Compound & Symmetry & System & Functional & Remark & Result \\
\hline
a-Si$_2$N$_2$O & - & reaction Si-O + H2O → Si-OH + H-O of one molecule with one Si-O bond, at one 1.63 Å bond picked for a low transition state, with the attacked Si bonded to 3 O and 1 N, and the leaving O to 2 Si at an angle of 122° to the bond, before the molecule comes & r2SCAN+rVV10 & a learned potential made the glass & net Bader charge of the silicon atom under attack 3.19 e; Bader effective charge of the departing O atom -1.63 e \\
SiH3N(C(CH3)(NCH3))(CH3) adsorbed on Ru/Si-terminated CsCl-type RuSi(110) & - & - & rev-vdW-DF2 & some starts fell apart, so it may be short-lived & ΔE$_{ZPE}$,ads 0.01 eV; net adsorbate charge (Bader partitioning of the electron density) -0.10 e; adsorption-induced work function change at a coverage of one adsorbate per 0.97 nm² -1.84 eV; harmonic ν$_{max}$ of the adsorbate 3099 1/cm \\
the gas-phase protolysis Ni(tmeda)Cl2 + HI → Ni(tmeda)ClI + HCl & - & tmeda: tetramethylethylenediamine & ωB97M-V//ωB97X-D3(BJ) & this method missed its lab check on activation energies & activation enthalpy at 298 K relative to the separated reactants on the triplet surface -4.8 kJ mol⁻¹ \\
amorphous Al$_2$O$_3$ surface bearing 7.2 OH groups per nm² & - & reaction [C6H6N]* + Mo(CO)6 → [C6H6N]Mo(CO)5* + CO at a full inhibitor layer of aniline (bound by aniline + OH* → C6H6N* + H2O; 4.5 per nm²), lateral cell area: 1.11 nm² & rev-vdW-DF2//r2SCAN+rVV10 & not checked against measurements; from a constrained structure, not a true saddle; one patch of a glass that a learned potential made; the slab has a lower form & ΔE‡ relative to the separated reactants 5.83 eV; ΔE‡ (from the adsorbed state) 6.12 eV \\
amorphous MoO3 with 4.1 OH per nm² (a model of molybdenum's native oxide) & - & reaction [C2H3O2]* + Ru(tmm)(CO)3 → [C2H3O2]Ru(tmm)(CO)2* + CO (Ru(tmm)(CO)3 = tricarbonyl(trimethylenemethane)ruthenium) at a full inhibitor layer of acetic acid (bound by AcOH + OH* → C2H3O2* + H2O; 4.1 per nm²), less one molecule per cell,, 1.46 nm² cell & HSE06-D3(BJ)//r2SCAN+rVV10 & not checked against measurements; a structure isn't fully relaxed; an unconfirmed saddle; one patch of a glass that a learned potential made; the reference layer relaxed to a lower form & ΔE‡ relative to the separated reactants 1.29 eV; ΔE‡ (from the adsorbed state) 1.87 eV \\
breakdown of CH$_2$CCH$_2$ already adsorbed on copper (111) into CH$_2$C* and CH$_2$* & - & - & harmonic transition-state theory on optB88-vdW//rev-vdW-DF2 & the same calculation in rev-vdW-DF2 missed its lab check on barriers & decadic logarithm of the forward rate coefficient in s⁻¹ at 200 °C -0.3; decadic logarithm of the forward rate coefficient in s⁻¹ at 300 °C 2.1; decadic logarithm of the forward rate coefficient in s⁻¹ at 400 °C 3.8; 300 °C reverse rate constant per site at unit coverages, log10(k/s⁻¹) 10.0; log10 of the reactive uptake coefficient per gas-surface collision at T = 300 °C -10.1 \\
beta-silicon nitride & P6$_3$/m & Zr$_\text{Si}$ defect, charge -1, spin 1/2, about Cs symmetry, nucleus: N with 3 Si at 1.73 to 1.76 Å, 3.16 Å from the atom with the most spin & r2SCAN on HSE06 geometries & in a test radical the isotropic part was over 25% off the all-electron value & ¹⁴N isotropic hyperfine coupling constant 27.4 MHz; ¹⁴N anisotropic hyperfine constant b (A∥ = a + 2b) 1.38 MHz \\
adsorbate-free (111) surface of CoSi$_2$ with Si/Co/Si as its top three atomic layers & - & surface Co atom (bonded to H and 7 Si; 0.6 Å below the adsorbate-free surface's top heavy atom) beside reacted SiH2(NEt2)2 (split into C8H21N2Si (on Co and Si) and H (on Co)), adsorbed at an areal density of 0.91/nm² & r2SCAN on r2SCAN+rVV10 geometries & other products may be lower & Bader charge on Co in the ground state -0.94 e; QTAIM charge of Co in the presence of the core hole, including the hole's charge -0.70 e \\
InGaZnO$_4$ (amorphous, quench rate = 270 K/ps) & - & O atom (bonded to 2 In and 1 Zn; 3.91 Å from the defect) at interstitial H (charge -1; as a hydroxyl; nearest metals Zn at 2.4 Å, Zn at 2.5 Å, In at 2.7 Å, In at 2.8 Å and Ga at 3.2 Å) & DFT (r2SCAN) & not checked against measurements; a learned potential made the glass; metals trap two of the electrons, and in HSE06 such forms are almost never as stable as charge +1; without the cell's charged background, about 0.2 eV higher per unit of positive charge; with the core hole its sign may differ & ΔE$_B$(O 1s, initial state) with respect to the pristine-film O average -0.23 eV; O 1s binding energy shift without final-state effects, relative to the same atom in the absence of the defect -0.04 eV \\
zinc-blende GaP & F-43m & vacancy of Ga next to a vacancy of P, charge +2, spin 1, about Cs symmetry, nucleus: P with 4 Ga at 2.36 to 2.37 Å, 3.89 Å from the atom with the most spin, mean of 2 alike & hybrid DFT (HSE06) & the isotropic part lacks core polarization & ³¹P principal hyperfine coupling constant (smallest in magnitude) 10.0 MHz; median-magnitude eigenvalue of A(³¹P) 10.6 MHz; strongest principal phosphorus-31 hyperfine coupling 33.5 MHz \\
C6* chain cleavage to CCCCC* and C* on Mo(321) & - & chain-C6: a chain of bare carbon atoms & optB88-vdW//rev-vdW-DF2 & the same calculation in rev-vdW-DF2 missed its lab check & forward barrier E$_a$,fwd, referenced to the adsorbed reactant 1.09 eV \\
transition state in the aqueous cleavage of the Y-O bond of Y(OH)2(H2O)-OSi(OH)3 (a cluster model of a silicate of Y) by water & - & 3 further explicit waters, in pure water, hydrolysis; at this point: Y-O breaks & B3LYP-D4/C-PCM & - & length of the Y–O bond to the leaving group 3.160 Å; imaginary-mode frequency ν$_i$ (magnitude) 72 1/cm \\
H$_3$PO$_4$ + SiCl(OH)$_2$(NHSiH$_3$) reaction leading to SiH$_3$(NH$_2$) + SiCl(OH)$_2$(OP(O)(OH)$_2$) in an aqueous medium & - & non-ionized species at 1 mol·L⁻¹ in pure water, solvent not modeled explicitly & ωB97M-V/C-PCM//B3LYP-D4 & checked against only a few measurements & reaction Gibbs energy Δ$_r$G at 25 °C -22.8 kJ mol⁻¹ \\
the gas-phase dissociative electron attachment e⁻ + Zr(MeCp)Me(OMe) → Zr(MeCp)(OMe) + CH3⁻ & - & - & B2GP-PLYP-D3(BJ)//ωB97X-D3(BJ) & not checked against measurements & thermochemical threshold E$_{th}$(0 K) 3.04 eV \\
gas-phase electron-impact dissociative ionization SiOI + e⁻ → O⁺ + SiI + 2e⁻ & - & - & CCSD(T)//ωB97X-D3(BJ) & not checked against measurements & thermochemical threshold E$_{th}$(0 K) 19.10 eV \\
non-crystalline In–Ga–Zn oxide with [In]:[Ga]:[Zn] = 5:1:6 & - & 11 non-hydroxyl O atoms (those within 4 Å of the defect) at interstitial H (charge +1; as a hydroxyl; nearest metals Zn at 2.2 Å, Zn at 2.3 Å, Zn at 2.4 Å, In at 2.8 Å and In at 2.9 Å) & DFT (r2SCAN) & not checked against measurements; a learned potential made the glass; without the cell's charged background, about 0.2 eV higher per unit of positive charge & average initial-state O 1s core-level binding energy shift relative to the same atoms in the defect-free structure 0.21 eV \\